crystal & space group & functional & lattice parameter along the a axis [angstrom] & unit cell dimension b [angstrom] & lattice constant c [angstrom] & mass density [g/cm³] & mean nearest-neighbour distance [angstrom] & ∠(a, c) of the conventional cell [°] \\
\hline
SnSi2 & C2/m & PBE & 13.63 & 4.136 & 5.871 & 3.876 & 2.444 & 115.1 \\